According to PBEsol, a neutral indium interstitial ($\mathrm{In_{i}}$) in Rb$_{2}$ScInBr$_{6}$ (space group R$\bar{3}$) (30-atom cell, from the pure elements) has a formation energy E$_{f}$ of 1.77 eV.
At the rVV10 level, a neutral selenium vacancy ($\mathrm{V_{Se}}$) (site 2 of 4) in Ta$_{2}$NbMoSe$_{8}$ (space group P$\bar{6}$m2) (36-atom cell, from the pure elements) shows a formation energy E$_{f}$ of 2.33 eV.
At the PET-OMAD-S (machine-learned potential) level, a neutral niobium vacancy ($\mathrm{V_{Nb}}$) (next to 4 Nb and 4 W) in ordered NbW$_{0.5}$Mo$_{0.5}$ (space group F$\bar{4}$3m) (32-atom cell, from the pure elements) shows a formation energy E$_{f}$ of 3.08 eV.
At the LDA level, a neutral Pt vacancy in B33 HfPt (space group Cmcm) (24-atom cell, Hf-rich) (remark: doubtful: it includes the strain energy of another functional's geometry) shows a formation energy E$_{f}$ of 1.62 eV.
According to r²SCAN+rVV10, a neutral Pd-on-Al antisite in FePd6Al (space group P4/mmm) (32-atom cell, from the pure elements) (remark: doubtful: it includes the strain energy of another functional's geometry) has a formation energy E$_{f}$ of 2.16 eV.
According to r²SCAN+D3(BJ), the neutral helium interstitial ($\mathrm{He_{i}}$) in ordered GaTeBr$_{0.5}$I$_{0.5}$ (space group Cm) (36-atom cell, from the pure elements) has a formation energy E$_{f}$ of 0.22 eV.
According to r²SCAN+rVV10, neutral antisite silicon on the copper sublattice ($\mathrm{Si_{Cu}}$) in ScRhCuSi$_{2}$ (space group I$\bar{4}$m2) (25-atom cell, from the pure elements) has a formation energy E$_{f}$ of 0.26 eV.
At the optPBE-vdW level, a neutral titanium vacancy ($\mathrm{V_{Ti}}$) (8-fold site) in Ti$_{5}$Rh$_{3}$ (space group P6$_{3}$/mcm) (32-atom cell, Ti-rich) shows a formation energy E$_{f}$ of 1.07 eV.
At the PBEsol level, a neutral indium vacancy ($\mathrm{V_{In}}$) (site 4 of 4) in ordered In$_{0.8}$Ga$_{0.2}$As$_{0.6}$Sb$_{0.4}$ (space group Cm) (30-atom cell, from the pure elements) (remark: doubtful) shows a formation energy E$_{f}$ of 2.65 eV.
At the r²SCAN+SOC level, a neutral Zr vacancy (15-fold site) in Zr3AlS (space group Cmcm) (30-atom cell, from the pure elements) (remark: doubtful: it includes the strain energy of another functional's geometry) shows a formation energy E$_{f}$ of 2.85 eV.
At the r²SCAN level, a neutral magnesium vacancy ($\mathrm{V_{Mg}}$) (next to 10 Mg and 2 Zn) in Mg$_{14}$ZnSi (space group P$\bar{6}$m2) (32-atom cell, from the pure elements) (remark: doubtful) shows a formation energy E$_{f}$ of 0.77 eV.
According to r²SCAN, a neutral Al vacancy (next to 4 P) in Ga3Al3P4As2 (space group Cm) (36-atom cell, from the pure elements) has a formation energy E$_{f}$ of 5.21 eV.